Task: estimate the PBEsol result for the (411) facet of Mo [#229] (unreconstructed, vicinal to (211)) (remark: not checked against measurements).
Answer: work function 3.9 eV
As measured, Mo (bcc, Im-3m) has a work function of 4.6 eV.

Q: What does RPBE on rescaled PBEsol geometries give for the (30-32) facet of Ru [#194] (unreconstructed, terrace ending in a close pair of planes, vicinal to (10-11), lowest-energy edge termination in PBEsol, whose least coordinated atom is Ru with 8 neighbours) (remark: not checked against measurements)?
A: The work function is 4.7 eV.
When Ru (hcp, P63/mmc) is measured, the work function is 4.71 eV (298 K).

Task: estimate the r2SCAN+rVV10 result for Cu(111) surface alloy with 25 at.% Zr in the outermost layer (remark: the added element's arrangement is assumed).
Answer: work function 3.4 eV

Task: estimate the PBEsol result for the (5 -1 1) surface of TiN [#225] (unreconstructed, vicinal to (100), second lowest-energy edge termination in PBEsol at midway chemical potentials, whose least coordinated atom is Ti with 3 neighbours, with 0.5 fewer N atoms per period than the crystal and its terraces would have) (remark: not checked against measurements).
Answer: work function 3.3 eV